* gaseous GaHCl2: PBE0-D3(BJ) d(Ga-H), centre to ligand 1.528 Å, d(Ga-Cl), centre to ligand 2.119 Å, intrinsic atomic orbital charge on the central Ga 0.76 e, q(Ga) of the central atom from Bader analysis 1.45 e